{"formula": "hexagonal gallium mononitride", "case": "(Zn_Ga–Zn_Ga) defect complex, in its lowest form at each charge", "xc": "r²SCAN", "remark": "the pair may not be bound; not checked against measurements", "lowest principal value of the defect elastic dipole, q = -2, Fermi energy at the valence-band maximum (expansion positive) [eV]": 2.7, "intermediate principal double-force moment of the defect (elastic dipole, positive = expansive), charge -2, Fermi level at the top of the valence band [eV]": 3.0, "maximum eigenvalue of the elastic dipole tensor P_ij for q = -2 and E_F = E_VBM (positive = expansive) [eV]": 8.5}
{"formula": "α-aluminum(III) oxide", "sg": "R-3c", "case": "(Zr_Al–Zn_Al) defect complex, in its lowest form at each charge", "xc": "r²SCAN", "remark": "not checked against measurements", "lowest eigenvalue of the elastic dipole tensor in charge state 0 (positive for lattice expansion) [eV]": 21.3, "P_2 (q = 0), elastic dipole tensor eigenvalue with P_1 ≤ P_2 ≤ P_3 (positive for expansion) [eV]": 27.9, "maximum eigenvalue of the elastic dipole tensor P_ij for q = 0 (positive = expansive) [eV]": 27.9}
{"formula": "4H-SiC", "sg": "P63mc", "case": "N on C's site next to P on C's site, in its lowest form at each charge", "xc": "DD-r²SCAN", "remark": "not checked against measurements", "lowest principal value of the defect elastic dipole, q = +1, Fermi energy at the valence-band maximum (expansion positive) [eV]": 11.6, "intermediate principal double-force moment of the defect (elastic dipole, positive = expansive), charge +1, Fermi level at the top of the valence band [eV]": 13.6, "maximum eigenvalue of the elastic dipole tensor P_ij for q = +1 and E_F = E_VBM (positive = expansive) [eV]": 16.6}
{"formula": "monoclinic hafnium(IV) oxide", "case": "W_i center, in its lowest form at each charge", "xc": "r²SCAN", "remark": "the spin is unsure; not checked against measurements", "lowest eigenvalue of the elastic dipole tensor in charge state 0 (positive for lattice expansion) [eV]": 6.5, "P_2 (q = 0), elastic dipole tensor eigenvalue with P_1 ≤ P_2 ≤ P_3 (positive for expansion) [eV]": 15.6, "maximum eigenvalue of the elastic dipole tensor P_ij for q = 0 (positive = expansive) [eV]": 24.7}
{"formula": "α-quartz SiO2", "sg": "P3221", "case": "F on O's site next to Mg on Si's site, in its lowest form at each charge", "xc": "DD-r²SCAN", "remark": "the supercell may bias an open shell's anisotropy; not checked against measurements", "lowest eigenvalue of the elastic dipole tensor in charge state 0 (positive for lattice expansion) [eV]": 0.1, "P_2 (q = 0), elastic dipole tensor eigenvalue with P_1 ≤ P_2 ≤ P_3 (positive for expansion) [eV]": 1.7, "maximum eigenvalue of the elastic dipole tensor P_ij for q = 0 (positive = expansive) [eV]": 8.8}
{"formula": "ordered Hf0.5Zr0.5O2", "sg": "Pc", "case": "(Y_Zr–La_Zr) defect complex, an ordered alloy, in its lowest form at each charge", "xc": "HSE06", "remark": "not checked against measurements", "lowest eigenvalue of the elastic dipole tensor in charge state 0 (positive for lattice expansion) [eV]": 14.1, "P_2 (q = 0), elastic dipole tensor eigenvalue with P_1 ≤ P_2 ≤ P_3 (positive for expansion) [eV]": 30.8, "maximum eigenvalue of the elastic dipole tensor P_ij for q = 0 (positive = expansive) [eV]": 36.8}
{"formula": "HfSiO4", "sg": "I41/amd", "case": "Ni on Hf's site, in its lowest form at each charge", "xc": "HSE06", "remark": "the supercell may bias an open shell's anisotropy; not checked against measurements", "lowest principal value of the defect elastic dipole, q = -1, Fermi energy at the valence-band maximum (expansion positive) [eV]": -6.8, "intermediate principal double-force moment of the defect (elastic dipole, positive = expansive), charge -1, Fermi level at the top of the valence band [eV]": -5.0, "maximum eigenvalue of the elastic dipole tensor P_ij for q = -1 and E_F = E_VBM (positive = expansive) [eV]": 0.3}